Formula & Symmetry & Theory & Remark & Result \\
\hline
InS & #194 & HSE06 + spin-orbit coupling & - & S (undoped, τ ∝ 1/DOS, 900 K) -910 μV/K \\
LiSr$_2$Si$_3$ & #70 & r2SCAN + spin-orbit coupling & The undoped crystal's own electrons and holes change the coefficient by 10 μV/K or more up to 10²⁰ per cm³ at 300 K, up to 10²⁰ at 600 K and up to 10²¹ at 900 K, and the second set's often at heavier doping and lower temperature too. Those values, of which some even have their sign reversed, hang on the gap, and on giving electrons and holes the same relaxation time. r2SCAN usually makes a gap too narrow. HSE06 gives these bands no gap & S (undoped, τ ∝ 1/DOS, 300 K) 14 μV/K; S (undoped, τ ∝ 1/DOS, 600 K) 8 μV/K; S (undoped, τ ∝ 1/DOS, 900 K) 7 μV/K \\
TlAgI$_2$ & #140 & HSE06 + spin-orbit coupling & - & S (undoped, τ ∝ 1/DOS, 900 K) -651 μV/K \\
Cu$_2$HgSiSe$_4$ & #121 & r2SCAN + spin-orbit coupling & The undoped crystal's own electrons and holes change the coefficient by 10 μV/K or more up to 10¹⁸ per cm³ at 300 K, up to 10¹⁹ at 600 K and up to 10²⁰ at 900 K, and the second set's often at heavier doping and lower temperature too. Those values, of which some even have their sign reversed, hang on the gap, and on giving electrons and holes the same relaxation time. r2SCAN usually makes a gap too narrow. HSE06 gives these bands a gap of 0.88 eV & S (undoped, τ ∝ 1/DOS, 300 K) -284 μV/K; S (undoped, τ ∝ 1/DOS, 600 K) -130 μV/K; S (undoped, τ ∝ 1/DOS, 900 K) -84 μV/K \\